Simulation summary

| Crystal | Symmetry | Method | Result | lab value |
|---|---|---|---|---|
| Ca3Te2S | C2/c, No. 15 | Boltzmann equation in r2SCAN+rVV10 | share of the lattice thermal conductivity that is tunnelling between modes at 300 K by the Boltzmann equation in r2SCAN 10.92 %; ratio of the best direction's lattice thermal conductivity to the worst's at 300 K by the Boltzmann equation in r2SCAN 1.23; lattice thermal conductivity in its worst direction at 300 K by the Boltzmann equation in r2SCAN 2.02 W/(m K); mean width of the phonons, as a share of their frequency, at 300 K by the Boltzmann equation in r2SCAN 5.47 %; mean lattice thermal conductivity at 300 K by the Boltzmann equation in r2SCAN 2.19 W/(m K); mean lattice thermal conductivity in r2SCAN with dispersion forces at 300 K in grains of 20 nm 0.919 W/(m K) | - |
| Ta2PbO6 | C2/c, No. 15 | Boltzmann equation in r2SCAN | share of the lattice thermal conductivity that is tunnelling between modes at 300 K by the Boltzmann equation in r2SCAN 8.99 %; ratio of the best direction's lattice thermal conductivity to the worst's at 300 K by the Boltzmann equation in r2SCAN 1.86; lattice thermal conductivity in its worst direction at 300 K by the Boltzmann equation in r2SCAN 2.81 W/(m K); mean width of the phonons, as a share of their frequency, at 300 K by the Boltzmann equation in r2SCAN 2.11 %; mean lattice thermal conductivity in r2SCAN at 300 K 4.15 W/(m K) | - |
| LiNbO3-type ZnSnO3 | R3c | Boltzmann equation in r2SCAN | share of the lattice thermal conductivity that is tunnelling between modes at 300 K by the Boltzmann equation in r2SCAN 5.09 %; ratio of the best direction's lattice thermal conductivity to the worst's at 300 K by the Boltzmann equation in r2SCAN 1.15; lattice thermal conductivity in its worst direction at 300 K by the Boltzmann equation in r2SCAN 7.69 W/(m K); mean width of the phonons, as a share of their frequency, at 300 K by the Boltzmann equation in r2SCAN 2.31 %; mean lattice thermal conductivity in r2SCAN at 300 K 8.07 W/(m K) | - |
| half-Heusler SnPtZr | - | Boltzmann equation in r2SCAN | share of the lattice thermal conductivity that is tunnelling between modes at 300 K by the Boltzmann equation in r2SCAN 0.41 %; ratio of the best direction's lattice thermal conductivity to the worst's at 300 K by the Boltzmann equation in r2SCAN 1.00; lattice thermal conductivity in its worst direction at 300 K by the Boltzmann equation in r2SCAN 16.51 W/(m K); mean width of the phonons, as a share of their frequency, in r2SCAN at 300 K 0.4 %; mean lattice thermal conductivity at 300 K by the Boltzmann equation in r2SCAN 16.51 W/(m K) | - |
| ZnCd4Te5 | R3m, No. 160 | Boltzmann equation in r2SCAN | share of the lattice thermal conductivity that is tunnelling between modes at 300 K by the Boltzmann equation in r2SCAN 2.72 %; ratio of the best direction's lattice thermal conductivity to the worst's at 300 K by the Boltzmann equation in r2SCAN 1.04; lattice thermal conductivity in its worst direction at 300 K by the Boltzmann equation in r2SCAN 3.82 W/(m K); mean width of the phonons, as a share of their frequency, at 300 K by the Boltzmann equation in r2SCAN 2.34 %; mean lattice thermal conductivity in r2SCAN at 300 K 3.91 W/(m K) | - |
| 10H-ZnS | P63mc | Boltzmann equation in r2SCAN | share of the lattice thermal conductivity that is tunnelling between modes at 300 K by the Boltzmann equation in r2SCAN 1.59 %; ratio of the best direction's lattice thermal conductivity to the worst's at 300 K by the Boltzmann equation in r2SCAN 1.32; lattice thermal conductivity in its worst direction at 300 K by the Boltzmann equation in r2SCAN 22.91 W/(m K); mean width of the phonons, as a share of their frequency, at 300 K by the Boltzmann equation in r2SCAN 1.79 %; mean lattice thermal conductivity at 300 K by the Boltzmann equation in r2SCAN 27.76 W/(m K); mean lattice thermal conductivity in r2SCAN at 300 K in grains of 20 nm 3.88 W/(m K) | ZnS (phase not stated): thermal conductivity = 27 W/(m K) (polycrystal, CVD, multispectral grade) |
| ScTlS2 | P6_3/mmc, No. 194 | Boltzmann equation in r2SCAN+rVV10 | share of the lattice thermal conductivity that is tunnelling between modes at 300 K by the Boltzmann equation in r2SCAN 4.17 %; mean width of the phonons, as a share of their frequency, at 300 K by the Boltzmann equation in r2SCAN 2.64 %; mean lattice thermal conductivity in r2SCAN with dispersion forces at 300 K 3.02 W/(m K) | - |
| Nb3InO9 | P2_1, No. 4 | Boltzmann equation in r2SCAN | share of the lattice thermal conductivity that is tunnelling between modes at 300 K by the Boltzmann equation in r2SCAN 42.40 %; ratio of the best direction's lattice thermal conductivity to the worst's at 300 K by the Boltzmann equation in r2SCAN 1.39; lattice thermal conductivity in r2SCAN at 300 K in the worst direction 1.50 W/(m K); mean width of the phonons, as a share of their frequency, at 300 K by the Boltzmann equation in r2SCAN 4.48 %; mean lattice thermal conductivity at 300 K by the Boltzmann equation in r2SCAN 1.90 W/(m K) | - |
| HgAg2O2 | P4_32_12, No. 96 | Boltzmann equation in r2SCAN | share of the lattice thermal conductivity that is tunnelling between modes at 300 K by the Boltzmann equation in r2SCAN 15.61 %; ratio of the best direction's lattice thermal conductivity to the worst's at 300 K by the Boltzmann equation in r2SCAN 1.98; lattice thermal conductivity in its worst direction at 300 K by the Boltzmann equation in r2SCAN 1.23 W/(m K); mean width of the phonons, as a share of their frequency, at 300 K by the Boltzmann equation in r2SCAN 2.38 %; mean lattice thermal conductivity in r2SCAN at 300 K 1.63 W/(m K) | - |
| SnMgN2 | Pna2_1, No. 33 | Boltzmann equation in r2SCAN | share of the lattice thermal conductivity that is tunnelling between modes at 300 K by the Boltzmann equation in r2SCAN 0.00 %; ratio of the best direction's lattice thermal conductivity to the worst's at 300 K by the Boltzmann equation in r2SCAN 1.15; lattice thermal conductivity in r2SCAN at 300 K in the worst direction 42.9 W/(m K); mean width of the phonons, as a share of their frequency, at 300 K by the Boltzmann equation in r2SCAN 0.40 %; mean lattice thermal conductivity at 300 K by the Boltzmann equation in r2SCAN 45.52 W/(m K) | - |
| MgCaB2O5 | P2_1/c, No. 14 | Boltzmann equation in r2SCAN | share of the lattice thermal conductivity that is tunnelling between modes at 300 K by the Boltzmann equation in r2SCAN 13.78 %; mean width of the phonons, as a share of their frequency, at 300 K by the Boltzmann equation in r2SCAN 1.43 %; mean lattice thermal conductivity in r2SCAN at 300 K 4.89 W/(m K) | - |
| Sn2SrP2 | R-3m, No. 166 | Boltzmann equation in r2SCAN+rVV10 | share of the lattice thermal conductivity that is tunnelling between modes at 300 K by the Boltzmann equation in r2SCAN 1.41 %; mean width of the phonons, as a share of their frequency, at 300 K by the Boltzmann equation in r2SCAN 0.87 % | - |